DFT results

La2RuAl8 in P4/mmm, #123 was studied in r2SCAN+rVV10, where its theoretical bandgap equals 0.00 eV.

Sc2NbVAl4Sb4 in C222, #21 (biaxial ε∥ = -1.6%, (010) plane) was studied in GGA-PBE, where its theoretical bandgap equals 0.00 eV.

Within HSE06@PBE, a two-dimensional (2D) nanosheet of GeTe (germanium telluride) is found to have a theoretical bandgap of 1.16 eV.

Within WC, SnBi in Fm-3m, #225 is found to have a theoretical bandgap of 0.00 eV.

ScAl5N6 in C2/m, #12 was studied in HSE, where its theoretical bandgap equals 3.99 eV.

Within GGA-PBEsol, a two-dimensional (2D) nanosheet of YInTe2Cl2 (strained +1.2% along both in-plane axes) is found to have a theoretical bandgap of 1.82 eV.

Within GGA-PBEsol, ordered Sn0.25Si0.75O2 in Cmmm, #65 is found to have a theoretical bandgap of 3.36 eV.

Within GGA-PBE, CoPtSi2 in P2_1, #4 ((010) biaxial strain, ε∥ = +2.25%, ε⊥ = 0) is found to have a theoretical bandgap of 0.00 eV.

GaB3N2P2 in P3m1 (on the lattice of AlB3N2P2) was studied in rev-vdW-DF2, where its theoretical bandgap equals 0.64 eV.

Ga5AlAs6 in Cm (-1% biaxial strain in the (001) plane) was studied in HSE06@PBE, where its theoretical bandgap equals 1.40 eV.

LiCoAs in P4/nmm, #129 was studied in GGA-PBEsol, where its theoretical bandgap equals 0.00 eV.

As measured, unstrained CdS (P63mc) has a band gap of 2.4 eV (295 K). wurtzite CdS in P63mc (+1.6% biaxial strain in the (0001) plane, other dimensions held) was studied in r²SCAN, where its theoretical bandgap equals 1.33 eV.

Within optB88-vdW, HgTiCO in P3m1, #156 is found to have a theoretical bandgap of 0.93 eV.

As measured, unstrained In0.5Ga0.5Sb (alloy, F-43m) has a band gap of 0.43 eV. Within GGA-PBE, CuPt-ordered In0.5Ga0.5Sb (biaxial ε∥ = +1.2%, (0001) plane) is found to have a theoretical bandgap of 0.00 eV.

BaSnO2S in P4/mmm, #123 (P = 10 GPa) was studied in WC, where its theoretical bandgap equals 0.00 eV.

W2Mo2Se5Te3 in P3m1 (+3.6% shear strain between [11-20] and [1-100]) was studied in HSE06@PBE, where its theoretical bandgap equals 0.72 eV.

Within GGA-PBEsol, ordered Ba0.5Sr0.5Hf0.5Ti0.5O3 in F-43m, #216 (biaxial ε∥ = -1.5%, (001) plane) is found to have a theoretical bandgap of 2.46 eV.

Within HSE06@PBE, ordered W0.75Mo0.25S0.5Se1.5 in P3m1, #156 ([1-100] axis strained uniaxially by -3%) is found to have a theoretical bandgap of 1.10 eV.

Ta4Co7Ni in C2/m was studied in GGA-PBEsol, where its theoretical bandgap equals 0.00 eV.

LuVN2F2 in P-4m2, #115 was studied in GGA-PBE, where its theoretical bandgap equals 0.52 eV.

Within GGA-PBE, Ba2TiPbO6 in P4mm, #99 is found to have a theoretical bandgap of 0.86 eV.

Heusler MgNi2In in Fm-3m, #225 (biaxial ε∥ = +1.5%, (001) plane) was studied in AM05, where its theoretical bandgap equals 0.00 eV.

Within HSE, marcasite iron disulfide in Pnnm, #58 (biaxial ε∥ = +1%, (001) plane) is found to have a theoretical bandgap of 2.10 eV.

MgZn2S2Se in P3m1 was studied in HSEsol, where its theoretical bandgap equals 2.84 eV.